Simulation summary

1. amorphous SiO2 with 4.1 OH per nm², reaction O-H* + AlEt3 → O-AlEt2* + C2H6 (AlEt3 = triethylaluminium) at a full inhibitor layer of (dimethylamino)trimethylsilane (bound by SiMe3(NMe2) + H* → SiC3H9* + C2H7N; 2.8 per nm²), 1.45 nm² cell, gas at 10 Pa: transition-state theory on optB88-vdW//r2SCAN+rVV10 (remark: not checked against measurements; one patch of a glass that a learned potential made; the slab has a lower form; with estimated vibrations) log10 of the net rate per site in s⁻¹, ignoring competing reactions (150 °C) -13.8, log10 of the net rate per site in s⁻¹, ignoring competing reactions (250 °C) -11.8, log10 of the net rate per site in s⁻¹, ignoring competing reactions (350 °C) -10.5
2. amorphous Si3N4 with 4.3 NH2 and 4.3 NH per nm², reaction N-H* + MoO2Cl2 → N-MoO2Cl* + HCl at a full inhibitor layer of CF3COOH (bound by CF3COOH + NH2* → C2O2F3* + NH3; 3.4 per nm²), less one molecule per cell,, 1.16 nm² cell, gas at 10 Pa: transition-state theory on ωB97M-V//r2SCAN+rVV10 (remark: not checked against measurements; its edge-sharing tetrahedra may be unusually reactive; one patch of a glass that a learned potential made; the slab has a lower form; with estimated vibrations) log10 of the net rate per site in s⁻¹, ignoring competing reactions (250 °C) -2.4, log10 of the net rate per site in s⁻¹, ignoring competing reactions (400 °C) -2.0, log10 of the net rate per site in s⁻¹, ignoring competing reactions (550 °C) -1.8
3. clean Ru(0001) surface, reaction Ru(cymene)(chd) → Ru(cymene)* + chd* (Ru(cymene)(chd) = (1,3-cyclohexadiene)(p-cymene)ruthenium) at a full inhibitor layer of bis(dimethylamino)dimethylsilane (bound by SiMe2(NMe2)2 → SiC6H17N2* + ½ H2; 1.9 per nm²), supercell area 1.57 nm², p_gas = 10 Pa: transition-state theory on optB88-vdW//r2SCAN+rVV10 (remark: not checked against measurements; from a constrained structure, not a true saddle; the final products' energy is unknown; the inhibitors move aside, over an unknown barrier; the top may be a constrained point on the way into the layer; with estimated vibrations) log10 of the net rate per site in s⁻¹, ignoring competing reactions (150 °C) -46.3, log10 of the net rate per site in s⁻¹, ignoring competing reactions (250 °C) -38.0, log10 of the net rate per site in s⁻¹, ignoring competing reactions (350 °C) -32.3